{"formula": "thermal atomic layer deposition of RhSi from [RhCl(PF3)2]2 and then SiH3N(CH3)2 on the silicon-terminated RhSi(011) surface (MnP structure, b < a < c)", "case": "doses: 10 Pa for 2 s then 100 Pa for 10 s, with 5 s purges", "xc": "a mean-field microkinetic model on rev-vdW-DF2 (worse than guessing on published processes)", "remark": "this model missed its lab check; growth from the precursor alone may be false; some by-products' volatility is assumed; saturation is unsure, as dense layers rebuild the surface; no growth of RhSi; that may be false, as this functional puts deposition too far uphill", "net Rh growth per cycle (100 °C) [atoms/nm²]": 0.00, "net Si growth per cycle (100 °C) [atoms/nm²]": 0.00, "net Rh growth per cycle (200 °C) [atoms/nm²]": 0.043, "net Si growth per cycle (200 °C) [atoms/nm²]": 0.058}
{"formula": "thermal atomic layer deposition of Rh on Rh(111) from RhH(PF3)4 and HCOOH, with RhH(PF3)4 dosed first", "case": "doses: 10 Pa for 2 s then 100 Pa for 10 s, with 5 s purges", "xc": "a mean-field microkinetic model on RPBE//rev-vdW-DF2 (worse than guessing on published processes)", "remark": "this model missed its lab check; no growth of Rh; that may be false, as this functional puts deposition too far uphill", "net Rh growth per cycle (100 °C) [atoms/nm²]": 0.00, "net Rh growth per cycle (200 °C) [atoms/nm²]": 0.00, "net Rh growth per cycle (300 °C) [atoms/nm²]": 0.00, "net Rh growth per cycle (400 °C) [atoms/nm²]": 0.00}